Simulation summary

| Compound | Case | Method | Length of the new Hf-Si bond in the product [Å] |
|---|---|---|---|
| H-terminated Si(100)-(2×1) with one H per dimer atom | reaction Si-H* + Hf(NEtMe)4 → Si-Hf(NEtMe)3* + HNEtMe (ligand exchange on a hydrogen-ended surface), 1.18 nm² supercell | r²SCAN+rVV10 | 2.82 |